the reaction Rh(hfac)(CO)2* + O* → Rh(CF3C(O)CC(CF3)O)(CO)2* + OH* on Rh(211) precovered with 5.6 O per nm² (1.78 nm² cell, hfac: hexafluoroacetylacetonate) was studied in RPBE//rev-vdW-DF2 (remark: the layer rearranges into a higher form than its reference, and a lower one may exist), where its activation barrier from reactants adsorbed at infinite separation equals 2.82 eV.
the reaction Ir(C2H4)2(Cp)* + O* → Ir(cyclo[CCHCHCHCH])(C2H4)2* + OH* on Ir(111) precovered with 5.0 O per nm² (in-plane cell area 1.61 nm²) was studied in RPBE//rev-vdW-DF2 (remark: a lower path, on which other bonds change too, may exist), where its activation barrier from reactants adsorbed at infinite separation equals 0.78 eV.
the reaction Ni(tmeda)(CH3)Cl* + H* → Ni(tmeda)Cl* + CH4* on Al-terminated NiAl(100) (tmeda: tetramethylethylenediamine) was studied in RPBE//rev-vdW-DF2 (remark: a bond is so stretched that an adsorbate may be little more than its pieces), where its activation barrier from reactants adsorbed at infinite separation equals 1.52 eV.
the NH3 + Br → NH2 + HBr reaction with all species adsorbed on Hf/N-terminated HfN(100) was studied in r2SCAN+rVV10//rev-vdW-DF2 (remark: the same calculation in rev-vdW-DF2 missed its lab check; freeing the products takes more than this barrier; only an estimate, as no saddle converged; a reactant or product has no intact minimum), where its activation barrier from reactants adsorbed at infinite separation equals 2.26 eV.
Within r2SCAN+rVV10//rev-vdW-DF2, the reaction MoI4* + SiI3* → MoI3* + SiI4* on Si-terminated hexagonal MoSi2(10-11) (remark: the same calculation in rev-vdW-DF2 missed its lab check; the surface itself rearranges; an adsorbate has partly split) is found to have an activation barrier from reactants adsorbed at infinite separation of 2.09 eV.
the surface reaction MoBr4(ads) + Al(ads) → MoBr3(ads) + AlBr(ads) on Mo(110) bearing 14.3 preadsorbed Al per nm² (in-plane cell area 1.12 nm²) was studied in r2SCAN+rVV10//rev-vdW-DF2 (remark: the same calculation in rev-vdW-DF2 missed its lab check on clean surfaces' barriers; it may split as it lands), where its activation barrier from reactants adsorbed at infinite separation equals 0.65 eV.
Within optB88-vdW//rev-vdW-DF2, the reaction of adsorbed H2O with adsorbed O to form 2 adsorbed OH on the Al/Ru-terminated (110) surface of RuAl (remark: the same calculation in rev-vdW-DF2 missed its lab check) is found to have an activation barrier from reactants adsorbed at infinite separation of 0.30 eV.
adsorbed SiF + adsorbed H → adsorbed HF + adsorbed Si over Pt(111) was studied in r2SCAN+rVV10//rev-vdW-DF2 (remark: the same calculation in rev-vdW-DF2 missed its lab check), where its activation barrier from reactants adsorbed at infinite separation equals 2.46 eV.
the reaction CoCp(CO)2* + H* → Co(CO)2* + CpH* on Si-terminated CoSi2(111) precovered with 8.1 H per nm² (in-plane cell area 1.49 nm²) was studied in optB88-vdW//rev-vdW-DF2 (remark: the same calculation in rev-vdW-DF2 missed its lab check on clean surfaces' barriers; the layer has a lower arrangement that the search missed; the saddle has no imaginary mode on a rigid slab; a lower path, on which other bonds change too, may exist; the barrier may be too low, as DFT didn't follow the whole path; a lower path may have been missed; DFT didn't follow the whole path), where its activation barrier from reactants adsorbed at infinite separation equals 2.14 eV.
the reaction Zr(N(CH3)2)* + H* → Zr* + HN(CH3)2* on Al-terminated D023-ZrAl3(110) was studied in RPBE//rev-vdW-DF2, where its activation barrier from reactants adsorbed at infinite separation equals 2.51 eV.
the reaction Ru(EtCp)(dmpd)* + O* → Ru(EtCp)* + CH3C(CH2)CHC(CH3)CH2O* on Ru(0001) precovered with 7.5 O per nm² (1.59 nm² cell, dmpd: 2,4-dimethylpentadienyl) was studied in RPBE//rev-vdW-DF2 (remark: the barrier may be too low, as DFT didn't follow the whole path; the path may rise further; only an estimate, as no saddle converged), where its activation barrier from reactants adsorbed at infinite separation equals 3.14 eV.
the reaction Cu(hfac)2* + H* → Cu(hfac)* + Hhfac* on Al-terminated θ-CuAl2(001) precovered with 10.9 H per nm² (1.83 nm² cell, Hhfac: hexafluoroacetylacetone (enol), hfac: hexafluoroacetylacetonate) was studied in optB88-vdW//rev-vdW-DF2 (remark: the same calculation in rev-vdW-DF2 missed its lab check on clean surfaces' barriers; the surface itself rearranges; the layer rearranges into a higher form than its reference, and a lower one may exist; it may split as it lands; only an estimate, as no saddle converged), where its activation barrier from reactants adsorbed at infinite separation equals 1.11 eV.
the reaction TiCpCl3* + SiI3* → TiCpCl2* + SiClI3* on Si-terminated C49-TiSi2(021) (axes a < c < b) was studied in RPBE//rev-vdW-DF2 (remark: an adsorbed state has a lower form, perhaps behind a barrier; the surface itself rearranges; an adsorbate has partly split; only an estimate, as no saddle converged; further bonds break past the saddle), where its activation barrier from reactants adsorbed at infinite separation equals 0.74 eV.
the reaction Ni(tmeda)Cl* + Al(CH3)3Cl* → Ni(tmeda)(CH3)Cl* + Al(CH3)2Cl* on Al-terminated Ni2Al3(10-11) (tmeda: tetramethylethylenediamine) was studied in r2SCAN+rVV10//rev-vdW-DF2 (remark: the same calculation in rev-vdW-DF2 missed its lab check), where its activation barrier from reactants adsorbed at infinite separation equals 1.26 eV.
the reaction Ni(tmeda)(C2H5)Cl* + H* → Ni(tmeda)Cl* + C2H6* on Ni(111) (tmeda: tetramethylethylenediamine) was studied in RPBE//rev-vdW-DF2 (remark: the barrier may be far too high, as the path may not begin at the reactant's lowest pose; only an estimate, as no saddle converged; further bonds break past the saddle), where its activation barrier from reactants adsorbed at infinite separation equals 0.24 eV.
Within optB88-vdW//rev-vdW-DF2, Si2H6* + F* → SiH3SiH2* + HF* at the Si-terminated (110) facet of Mo3Si with 14.8 F per nm² already preadsorbed (in-plane cell area 1.35 nm²) (remark: the same calculation in rev-vdW-DF2 missed its lab check on clean surfaces' barriers; the surface itself rearranges; the layer rearranges into a lower form than its reference; it may split as it lands; the layer has a lower arrangement that the search missed; the barrier may be too high, as the path starts above the reactants' lowest state; the layer rearranges into a higher form than its reference, and a lower one may exist; may include a further rebuilding of the surface) is found to have an activation barrier from reactants adsorbed at infinite separation of 2.25 eV.